Simulation summary

Compound	Symmetry	Theory	Result
Ti₃Mn₂Co	P4/mmm	r²SCAN+SOC	Mn orbital magnetic moment (spin quantization axis along c) 0.012 Bohr magnetons; Mn orbital magnetic moment (spin quantization axis along a) 0.015 Bohr magnetons; Co orbital magnetic moment (spin quantization axis along a) 0.029 Bohr magnetons
Fe₂Pd₃Pt	Cmmm	r²SCAN	Pt-site V_zz -3.67 ×10²¹ V/m²; η_Q(Pt) 0.26